With r2SCAN + one-dimensional multiphonon theory with HSE06 coupling, we obtain for the complex formed by C-site P and Si-site As in 4H-CSi (on the hexagonal site of C and the quasi-cubic site of Si, net spin 1 μB at charge +1 and 0 μB at charge 0) (remark: one charge is never the lowest (negative U); the same atoms are lower as another defect; other routes probably dominate; such values missed their lab check badly, and real capture can be far faster) a direct multiphonon hole capture cross-section at 300 K, charge state 0 of 3.3e-22 cm².

Calculations on the complex formed by Ga-site Zn and Ga-site Li in GaN (net spin 1 μB at charge -2 and 0 μB at charge -3) with HSE06 + one-dimensional multiphonon theory (remark: the pair isn't bound at some charges; from an extrapolated curve; other routes probably dominate; such values missed their lab check badly, and real capture can be far faster) yield a direct multiphonon hole capture cross-section at 300 K, charge state -3 of 1.1e-19 cm², a direct multiphonon hole capture cross-section at 150 K, charge state -3 of 5.1e-20 cm², a direct multiphonon hole capture cross-section at 450 K, charge state -3 of 4.5e-19 cm², a direct multiphonon hole capture coefficient at 300 K for the defect in charge state -3 of 1.1e-12 cm³/s and a local Arrhenius activation energy of the cross-section for capturing a hole at charge -3, near 300 K of 0.07 eV.

With HSE06 + one-dimensional multiphonon theory, we obtain for the complex formed by H at an interstitial site and Si-site Al in β-N₄Si₃ (net spin 0 μB at charge 0 and 1 μB at charge -1, in a metastable form at charge 0) (remark: a lower electronic state was found; one charge is never the lowest (negative U); the carrier changes its orbital on the way; one vibration describes it poorly; from an extrapolated curve; such values missed their lab check badly, and real capture can be far faster) a direct nonradiative multiphonon electron capture cross section at T = 300 K, initial charge state 0 of 3.3e-18 cm², a direct nonradiative multiphonon electron capture cross section at T = 150 K, initial charge state 0 of 4.5e-18 cm², a direct nonradiative multiphonon electron capture cross section at T = 450 K, initial charge state 0 of 3.5e-18 cm², an electron trapping coefficient at 300 K via direct multiphonon emission, trap charge state 0 prior to capture of 4.6e-11 cm³/s and an activation energy of the electron capture cross-section near 300 K, charge state 0 of -0.01 eV.